| compound | case | theory | remark | result |
|---|---|---|---|---|
| V_O + 2 N (replacing 2 O beside the vacancy) near the a-InGaZnO₄/a-SiO₂ interface (model no. 2) | 0.4 Å into the a-SiO₂ from interface 1 | HSE06 | one site in one model | net spin magnetic moment in charge state 0 0.00 μ_B |
| near-interface V_O at the 4H-SiC(112̄0)/SiO₂ interface | 4.9 Å deep in the a-SiO₂ layer measured from interface 1, bonded to 2 Si | HSE06 | one site in one model | net spin magnetic moment in charge state +1 1 μ_B; smallest Si-Si interatomic distance across the vacant site (charge state +1) 4.51 Å; largest local magnetic moment by Hirshfeld analysis, on Si, charge state +1 0.67 μ_B |
| regular Si-Si bond site with hydrogen added near the interface between SiO₂ and a (001)-oriented Si substrate (model 2) | depth in Si = 1.9 Å, relative to interface 1 | HSE06 | one site in one model; the passivant doesn't stay bonded at the defect; the defect moves or rebonds away from this site | net spin magnetic moment in charge state 0 1 μ_B; d(H–Si), shortest bond of the H atom, q = 0 1.483 Å; intrinsic atomic orbital charge, H atom, q = 0 -0.14 e; largest local magnetic moment by Hirshfeld analysis, on Si, charge state 0 0.54 μ_B |
| one N2 molecule on free-standing monolayer 1H-MoS2 with one S vacancy in the upper face | chemisorbed | HSE06-D3(BJ) on r2SCAN+rVV10 geometries | one such state, which may not be the lowest | magnetic moment from the integrated net spin density 2 μ_B; theoretical gap between the highest occupied and lowest unoccupied states at Γ for a sheet supercell of 80 atoms 1.97 eV |
| V_O+SH near the interface of amorphous Al₂O₃ on amorphous InGaZnO₄ | 0.2 Å into the a-InGaZnO₄ from interface 1 | HSE06 | one site in one model; the passivant doesn't stay bonded at the defect | net spin magnetic moment in charge state +2 1 μ_B; largest local magnetic moment by Hirshfeld analysis, on S, charge state +2 0.44 μ_B |